Computed values

r2SCAN on r2SCAN+rVV10 geometries predicts that a surface Co atom (bonded to 9 Co, and to N of the adsorbate; 0.2 Å above the adsorbate-free surface's top heavy atom) beside the adsorbed product of the step aniline → NHPh* + H* (aniline dissociates at a bond to H) on bare Co(0001) (coverage 1.19 per nm²) (remark: the product may have lower forms) has a ground-state q_Bader(Co) of 0.19 e, a Bader charge on Co in the core-hole state, including the charge of the hole of 0.06 e, a Co local magnetic moment (spin part, ground state) of 1.89 μB and a spin moment on the cobalt atom in the core-hole final state of 0.55 μB.
r2SCAN on r2SCAN+rVV10 geometries predicts that a surface Co atom (bonded to 7 Si, and to As of the adsorbate; 0.4 Å below the adsorbate-free surface's top heavy atom) beside intact adsorbed AsH3 on clean Si-Co-Si trilayer-terminated CoSi₂(111) (θ = 0.91 nm⁻²) has a ground-state q_Bader(Co) of -0.81 e and a Bader charge on Co in the core-hole state, including the charge of the hole of -0.57 e.